First-principles data

## NiCoS2 (space group R-3m)
SCAN results
net spin moment: 0.21 μB per atom

## CsOsF6 (space group R-3)
vdW-DF-cx results
net spin moment: 0.38 μB per atom

## L12 Pt3Cr (space group Pm-3m, #221), under biaxial strain of +1.5% in the (110) plane
HSE06 results
net spin moment: 0.70 μB per atom
measured: unstrained Pt3Cr (Cu3Au type, Pm-3m): saturation moment per atom 0.545 μB (0 K, ordered state)

## PtCuPd4Fe2 (space group Cmmm, #65), under 16 GPa
PBEsol+SOC results
net spin moment: 0.93 μB per atom

## TaVGe (space group P-62m)
HSE12s results
net spin moment: 0.46 μB per atom

## CuSO4 (space group I-4, #82)
PBEsol+SOC results
net spin moment: 0.17 μB per atom

## CrRbKH5 (space group Pmmm, #47)
HISS results
remark: not the ground state
net spin moment: 0.38 μB per atom

## PdFe4Cr (space group F-43m, #216)
HSEsol results
net spin moment: 2.71 μB per atom

## MnSeF (space group P3m1), +2.25% shear strain between [11-20] and [1-100]
MS-PBEl results
net spin moment: 1.33 μB per atom

## CoMn3Ni4 (space group P4/mmm), +0.8% uniaxial strain along [110]
OFR2 results
remark: not the ground state
net spin moment: 1.10 μB per atom

## PtNO2F6 (space group Cmmm, #65), under 3 GPa
LDA results
net spin moment: 0.09 μB per atom

## Ba2Eu2InGa3Al4 (space group I4mm)
HSE06 results
net spin moment: 1.17 μB per atom

## CoCu2SiS4 (space group Pc, #7)
HSE06 results
remark: not the ground state
net spin moment: 0.38 μB per atom

## NiZn5O6 (space group C2/m, #12), [100], [010] shear strain component = +1.5%
r²SCAN+rVV10 results
net spin moment: 0.17 μB per atom

## CoLuPO (space group P4/nmm, #129)
r²SCAN+SOC results
net spin moment: 0.13 μB per atom

## LaMnFeGe2 (space group I-4m2)
LAK results
net spin moment: 1.32 μB per atom

## AuCoP (space group F-43m)
HSE06 results
net spin moment: 0.62 μB per atom

## Ga3Co4Ge (space group P4/mmm, #123), +1% strain applied along the [110] axis
r²SCAN+rVV10 results
net spin moment: 0.29 μB per atom

## CuMnN (space group P4/nmm, #129), under 12 GPa
LDA results
net spin moment: 0.90 μB per atom

## FeO (space group P42/mmc)
r²SCAN+SOC results
remark: not the ground state
net spin moment: 1.02 μB per atom

## SnFeF6 (space group R-3, #148)
HSE06 results
net spin moment: 0.50 μB per atom

## ZnMnIn2F6 (space group Fm-3m, #225)
PBEsol results
net spin moment: 0.50 μB per atom

## monoclinic WNiO4, under biaxial strain of -2% in the (001) plane
TASK results
remark: not the ground state
net spin moment: 0.33 μB per atom

## FeZr3O (space group Pm-3m, #221)
PBEsol results
remark: not the ground state
net spin moment: 0.46 μB per atom